Calculations on the Ge_La–O_i center in hexagonal La2O3 (charge +2, spin 1/2, about C1 symmetry, nucleus: Ge with 4 O at 1.76 to 1.81 Å, part of the defect, 2.79 Å from the atom with the most spin) with r2SCAN on HSE06 geometries yield a nuclear quadrupole coupling constant CQ of ⁷³Ge of -35.8 MHz and a ∫(ρ↑ − ρ↓) dV over the atom's Voronoi cell of -0.002 electrons.
With r2SCAN on HSE06 geometries, we obtain for Rh_Ge in argutite (GeO2) (charge 0, spin 1/2, about D2h symmetry, nucleus: Ge with 6 O at 1.86 to 1.91 Å, 3.45 Å from the atom with the most spin, mean of 4 alike) a nuclear quadrupole coupling constant CQ of ⁷³Ge of 16.4 MHz and a ∫(ρ↑ − ρ↓) dV over the atom's Voronoi cell of -0.001 electrons.